Calculated properties

ruthenium cobalt nickel silicide (RuCo₂NiSi₈) (space group C2/m, monoclinic) (at a pressure of 3 GPa) was studied in DFT (LDA), where its density of states within about 0.4 eV of the Fermi energy equals 0.363 states/eV per atom.

Within DFT-PBEsol, Zr3CN2 (space group C2/m) (C2/m order with 44% unlike pairs) is found to have a density of states within about 0.4 eV of the Fermi energy of 0.280 states/eV per atom.

Within DFT-PBE, intermetallic Ag₃CuAl₈ (space group C222, orthorhombic) ((001) plane strained biaxially by +0.8%) (remark: doubtful) is found to have a density of states within about 0.4 eV of the Fermi energy of 0.336 states/eV per atom and a strain energy of 0.938 meV atom⁻¹.

vanadium iron nickel silicide (VFeNiSi) (space group I-4m2, tetragonal) (at a pressure of 16 GPa) was studied in DFT-PBE, where its density of states within about 0.4 eV of the Fermi energy equals 0.997 states/eV per atom and its largest on-site spin moment equals 0.923 μB.

nickel indium antimonide (Ni₄In₇Sb) (space group R3m, rhombohedral) was studied in SCAN, where its density of states within about 0.4 eV of the Fermi energy equals 0.427 states/eV per atom.

Ir5B4 (space group P63/mmc) (+3% biaxial strain in the (0001) plane) was studied in DFT-PBEsol, where its density of states within about 0.4 eV of the Fermi energy equals 0.407 states/eV per atom and its avg. in-plane stress (+ = tension) equals 9.309 GPa.

FeCoPtNi (space group Pm) (-1.5% uniaxial strain along [100]) was studied in DFT (r2SCAN), where its density of states within about 0.4 eV of the Fermi energy equals 0.773 states/eV per atom, its spin polarisation in the vicinity of the Fermi level equals -60.07 % and its largest on-site spin moment equals 3.056 μB.

Within DFT-PBEsol, ordered PtGe₀.₁₂₅Si₀.₈₇₅ (space group Cm, monoclinic) is found to have a density of states within about 0.4 eV of the Fermi energy of 0.251 states/eV per atom.

intermetallic ZrMnSn₂ (space group Pmm2, orthorhombic) (ferromagnetic (010) planes stacked antiferromagnetically) was studied in DFT-PBE, where its density of states within about 0.4 eV of the Fermi energy equals 0.706 states/eV per atom, its largest on-site spin moment equals 3.953 μB and its energy relative to the FM-initialized state equals 49.96 meV per Mn atom.

Within DFT-PBE, intermetallic Fe₆Co₆PtNi (space group P4mm, tetragonal) (+3% strain along the [100] axis, no transverse cell relaxation) is found to have a density of states within about 0.4 eV of the Fermi energy of 0.851 states/eV per atom, a spin polarisation in the vicinity of the Fermi level of -60.52 %, a largest on-site spin moment of 2.847 μB, a strain energy of 7.789 meV atom⁻¹ and an axial stress under uniaxial loading (tensile positive) of 6.636 GPa.

ordered W₀.₆Mo₀.₄Si₂ (space group C2/m, monoclinic) (uniaxial [001] strain of +0.5%) was studied in DFT-PBEsol, where its density of states within about 0.4 eV of the Fermi energy equals 0.124 states/eV per atom, its strain energy equals 0.397 meV atom⁻¹ and its axial stress under uniaxial loading (tensile positive) equals 2.081 GPa.

Within DFT-PBE, hafnium zirconium niobium oxide (HfZr₂NbO₈) (space group C222, orthorhombic) (remark: doubtful) is found to have a density of states within about 0.4 eV of the Fermi energy of 0.329 states/eV per atom.

B₆Al₂P₇As (space group P3m1, trigonal) was studied in r2SCAN+rVV10, where its density of states within about 0.4 eV of the Fermi energy equals 0.143 states/eV per atom.

Ge₃Si₃C (space group Cm, monoclinic) (uniaxial [001] strain of +2%) was studied in DFT-PBEsol, where its density of states within about 0.4 eV of the Fermi energy equals 0.085 states/eV per atom.

Within r2SCAN+D3(BJ), intermetallic La₂Ag₃Cu₃Al₄ (space group Amm2, orthorhombic) is found to have a density of states within about 0.4 eV of the Fermi energy of 0.424 states/eV per atom.

Sn₂CGe (space group P3m1, trigonal) was studied in r2SCAN+D3(BJ), where its density of states within about 0.4 eV of the Fermi energy equals 0.159 states/eV per atom.